First-principles data

DFT (r2SCAN) predicts that the 121Sb Mössbauer parameters of Eu2AlSbO7 in Imma, No. 74 has an isomer shift against InSb (Sb) of 8.04 mm/s, a quadrupole coupling (Sb) of -5.49 mm/s, a field gradient Vzz (Sb) of 12.5 ×10²¹ V/m² and a field gradient's asymmetry (Sb) of 0.21.